Calculated properties

Q: What does r2SCAN give for a (010) slab of YMg5Rh6 intermetallic (space group Cmmm, orthorhombic) (Mg2Rh2 termination above Mg2Rh2)?
A: The work function is 4.28 eV.

Task: estimate the r2SCAN result for a (100) slab of Ti2CoPd intermetallic (space group P4/mmm, tetragonal) (a half layer of CoPd termination above 2 Ti).
Answer: outer atoms move out from slab middle (Co) -0.32 Å and outer atoms move out from slab middle (Pd) 0.06 Å

Q: What does r2SCAN+rVV10 give for a random alloy of Mg0.111Zn0.889Te (space group F-43m)?
A: The mean nearest neighbour distances (Mg–Te) is 2.75 Å and the mean nearest neighbour distances (Zn–Te) is 2.64 Å.

Q: What does r2SCAN+rVV10 give for a (10-1) slab of barium vanadium selenide Ba2VSe4 (space group P21/m, monoclinic) (Ba termination above Se)?
A: The tensile surface stress averaged over directions is 0.2 N/m.

Q: What does r2SCAN with HSE06 band edges give for interstitial Pb in PbAs2O6 (space group P-31m) (in the growth that favours it most) (remark: further charges may be stable)?
A: The formation energy with Fermi level at valence band top (charge +3) is 0.68 eV, the formation energy with Fermi level at valence band top (charge +2) is 0.12 eV, the formation energy with Fermi level at valence band top (charge +1) is 3.07 eV and the formation energy with Fermi level at valence band top (charge 0) is 6.34 eV.

Task: estimate the r2SCAN result for a (0001) slab of glaserite-type Cs3NaMo2O8 (a half layer of Cs termination above O, from the bulk band edges).
Answer: ionization potential 6.70 eV

Task: estimate the r2SCAN with HSE06 band edges result for O_i in zircon-type LuVO4 (space group I41/amd, tetragonal) (at the defect's most favorable μ limit).
Answer: formation energy with Fermi level in mid gap 2.57 eV

Task: estimate the r2SCAN result for a (31-1) slab of Ca2Ge3O8 (space group C2/m, monoclinic) (2 O termination above Ge).
Answer: filled surface states above valence top 0.34 eV and tensile surface stress averaged over directions 1.1 N/m